Computed values

1. hydroxylated (101) face of α-cristobalite SiO2 with 4.9 OH nm⁻² present as single silanols, band of the Al-O stretch of O bonded to Al and Hf (mixed with the Hf-O stretch of OH bonded to Hf; one mode per cell) at the reacting site after the step Hf-O-H* + AlMe3 → Hf-O-AlMe2* + CH4 (earlier: HfCl4 binds at O-H and loses Cl as HCl, then H2O replaces the grafted group's Cl with OH, releasing HCl (three times)), cell area 1.6 nm²: PBEsol (remark: such values missed their lab check in r2SCAN+rVV10; the product may have lower forms; less sure, as it couples to atoms that were held) harmonic frequency 637 1/cm
2. clean Ru(0001), band of the C-H stretch of CH3 bonded to N (the 2nd highest in wavenumber of 4 such; 4 modes per cell) at the reacting site after the step Ti(NMe2)4 → Ti(NMe2)3* + NMe2*, cell area 1.0 nm²: PBEsol (remark: such values missed their lab check in r2SCAN+rVV10; the product may have lower forms) harmonic band position averaged over modes with intensities as weights 2882 1/cm
3. β-Si3N4(0001) with 6.0 NH2/nm² and 6.0 NH/nm², band of the Si-N stretch of NH2 bonded to Hf and Si (the lower in wavenumber of 2 such; one mode per cell) at the reacting site after the step N-H* + HfBr4 → N-HfBr3* + HBr, cell area 1.5 nm²: PBEsol (remark: such values missed their lab check in r2SCAN+rVV10; the product may have lower forms; less sure, as it couples to atoms that were held) harmonic frequency 739 1/cm
4. diamond-cubic Ge (space group Fd-3m), N on Ge's site next to interstitial O, at the measured lattice, charge -1, C1 symmetry, local vibrational mode: the 2nd highest of 4: r2SCAN harmonic vibrational frequency 663 1/cm, harmonic frequency calculated in the 64-atom host supercell with one k-point 660 1/cm, harmonic frequency ω with the defect oxygen atom labeled as ¹⁸O instead of ¹⁶O 662 1/cm, harmonic LVM frequency (defect nitrogen as ¹⁵N instead of ¹⁴N) 643 1/cm
5. otherwise H-passivated (110) surface of Si, band of the rock of SiH3 bonded to Si (mixed with the motion of the slab's own bonds; 2 modes per cell) at the reacting site after the step SiH3CH3(g) → SiH3* + CH3* (at two bonded surface atoms (bare Si and bare Si)), cell area 1.3 nm²: r2SCAN+rVV10 (remark: the product may have lower forms) harmonic band position averaged over modes with intensities as weights 528 1/cm, harmonic frequency with H replaced by D 447 1/cm
6. clean Mo(110), band of the Si-H stretch of SiH bonded to three Mo (one mode per cell) at the reacting site before the step SiH3* → SiH2* + H* (earlier: SiH4 dissociates at its bond to H), cell area 1.1 nm²: rev-vdW-DF2 (remark: such values missed their lab check in r2SCAN+rVV10) harmonic frequency 2123 1/cm
7. hydroxylated alpha-Al2O3 (1-102) carrying 4.1 × 10¹⁴ terminal and 4.1 × 10¹⁴ bridging OH per cm², band of the O-H stretch of OH bonded to Al and Hf (the higher in wavenumber of 2 such; one mode per cell) at the reacting site after the step O-H* + HfCl4 → O-HfCl3* + HCl, cell area 1.2 nm²: r2SCAN+rVV10 (remark: such values missed their lab check in r2SCAN+rVV10; the product may have lower forms) harmonic frequency 3799 1/cm, band position with Morse anharmonic correction 3612 1/cm, harmonic frequency with H replaced by D 2766 1/cm
8. clean (-111) facet of m-HfO2, band of the symmetric Si-C stretch of CH3 bonded to Si (one mode per cell) at the reacting site after the step SiMe2(NMe2)2 → SiMe2(NMe2)* + NMe2*, cell area 1.3 nm²: PBEsol (remark: such values missed their lab check in r2SCAN+rVV10; the product may have lower forms) harmonic frequency 677 1/cm
9. bare Ir(111), band of the torsion of CH3 bonded to N (mixed with the skeletal bend at Ti bonded to three Ir and three N; 5 modes per cell) at the reacting site after the step Ti(NMe2)4 → Ti(NMe2)3* + NMe2*, 1.0 nm² cell: rev-vdW-DF2 (remark: such values missed their lab check in r2SCAN+rVV10; the product may have lower forms) harmonic band position averaged over modes with intensities as weights 324 1/cm
10. 4H-silicon carbide (space group P63mc), Mg_Si-B_Si complex, 4H polytype, charge -2, C1 symmetry, local vibrational mode: the 3rd highest of 3, mostly of atoms other than the defect's B, in a phonon gap: r2SCAN (remark: its lab check passed, but had no case like this) harmonic vibrational frequency 660 1/cm, harmonic vibrational frequency with the defect's ¹¹B replaced by ¹⁰B 662 1/cm
11. amorphous InGaZnO4 with 6.9 OH per nm², band of the Ga-C stretch of CH3 bonded to Ga (one mode per cell) at the reacting site after the step O-GaMe2* + H2O → O-GaMe(OH)* + CH4 (earlier: GaMe3 binds at O-H and loses Me as CH4), 1.2 nm² cell: rev-vdW-DF2 (remark: such values missed their lab check in r2SCAN+rVV10; one small patch, and a learned potential made the glass; the product may have lower forms) harmonic frequency 574 1/cm